With SCAN, we obtain for ordered CdS0.5Se0.5 in P-4m2, #115 (P-4m2 ordered phase, 33% dissimilar pairs) (remark: doubtful: it includes the strain energy of another functional's geometry) an energy relative to the I212121 order of 0.590 meV/atom. Calculations on GeSSe in C2 (C2 order) with HSE06 (remark: doubtful: it includes the strain energy of another functional's geometry) yield an energy relative to the I212121 order of 0.531 meV/atom. With PBEsol, we obtain for BeCOSi in Pmm2, #25 an energy relative to the I212121 order of 9.601 meV/atom.